{"compound": "Sc2O", "space_group": "I41/amd", "method": "vdW-DF-cx", "remark": "doubtful: it includes the strain energy of another functional's geometry", "E_form [eV per atom]": -2.2}
{"compound": "tetragonal KMoPO5Cl", "space_group": "#129", "system": "(100) face, 6.4 Å film", "method": "PET-OMat-S (machine-learned potential)", "surface energy γ [J/m^2]": 0.2}
{"compound": "orthorhombic EuMg2SiGe", "space_group": "#63", "method": "DFT (PBEsol)", "average distance between Si and its 5 nearest neighbours [Å]": 2.641}
{"compound": "trigonal InGeTe3", "space_group": "#162", "system": "two-dimensional crystal, 4 layers", "method": "HSE12", "remark": "doubtful", "directional harmonic mean hole mass ⟨1/mh*⟩⁻¹ [m₀]": 0.261}
{"compound": "monoclinic MgCd2Se3", "space_group": "#8", "system": "S_Se defect (site 2 of 6), 1 in 12", "method": "mBEEF", "remark": "doubtful: it includes the strain energy of another functional's geometry", "substitution energy E_sub [eV]": -0.2}
{"compound": "trigonal In2AlN3", "space_group": "#164", "system": "(10-10) face, 8.2 Å film", "method": "r2SCAN+D3(BJ)", "surface energy γ [J/m^2]": 2.6}
{"compound": "NiPt2I9", "space_group": "P321", "method": "DFT (r2SCAN)", "net magnetization [μ_B/atom]": 0.1}
{"compound": "tetragonal Sc3BiTe2", "space_group": "#139", "system": "(110) face, 11.7 Å film", "method": "TM", "work function φ [eV]": 3.6}
{"compound": "Ta4W5", "space_group": "I4/mmm", "system": "(101) surface, 12.1 Å film", "method": "PET-OMAD-S (machine-learned potential)", "surface energy γ [J/m^2]": 3.5}
{"compound": "hexagonal CsMo3S3", "space_group": "#176", "system": "(0001) face, 8.8 Å film", "method": "r2SCAN+rVV10", "electron affinity [eV]": 4.0}
{"compound": "Co", "space_group": "Fm-3m", "system": "Cd substituting for Co, 1 in 27", "method": "hybrid DFT (HSE06)", "density of states N(E) averaged over approximately EF ± 0.4 eV [states/eV per atom]": 0.304, "spin polarization P close to the Fermi level [%]": -50.72, "total spin moment per cell [Bohr magnetons]": 48.86, "largest atomic spin magnetic moment [Bohr magnetons]": 2.052}
{"compound": "orthorhombic Y2Se2Te", "space_group": "#71", "method": "HSE12", "calculated energy gap [eV]": 2.5}
{"compound": "tetragonal SnInO4", "space_group": "#119", "system": "Ge_Sn defect, 1 in 5", "method": "DFT (r2SCAN)", "density of states N(E) averaged over approximately EF ± 0.4 eV [states/eV per atom]": 0.927}
{"compound": "monoclinic In7As2Sb5", "space_group": "#12", "method": "DFT (r2SCAN)", "density of states N(E) averaged over approximately EF ± 0.4 eV [states/eV per atom]": 0.522}
{"compound": "Zr2PtSi2Ge", "space_group": "Pmn21", "system": "(100) surface, 8.1 Å film", "method": "HSEsol", "density of states N(E) averaged over approximately EF ± 0.2 eV [states/eV per atom]": 0.331}
{"compound": "Y2ZnIn", "space_group": "P4/mmm", "system": "(110) surface, 5.1 Å film", "method": "r2SCAN+SOC", "surface energy γ [J/m^2]": 1.1}